Computed values

Compound, Case, Theory, Remark, Lower limit of log10 r_uptake(Ru(0001)) − log10 r_uptake(SiO₂) at 250 °C, Lower limit of log10 r_uptake(Ru(0001)) − log10 r_uptake(SiO₂) at 350 °C, "Upper bound on log10 of the uptake-rate ratio, Ru(0001) to SiO₂, at 250 °C", "Upper bound on log10 of the uptake-rate ratio, Ru(0001) to SiO₂, at 350 °C"
Ru(0001) (clean) vs. a-SiO₂ (4.1 OH nm⁻²), "initial uptake of tricarbonyl(trimethylenemethane)ruthenium after the inhibitor thiophene (100 Pa; a full layer wherever it stays), precursor gas at 10 Pa", transition-state theory on rev-vdW-DF2//r2SCAN+rVV10 (no better than guessing on published processes), "this method missed its lab check on sticking probabilities; first steps on ideal surfaces, not a film's selectivity; one patch of a glass that a learned potential made; the limits are for a further step that takes 1 s or no time; the reference surface relaxed to a lower form; the slab has a lower form; this approach missed its lab check on selectivity; uptake on Ru(0001) may be too high", 2.3, 0.5, 4.7, 6.1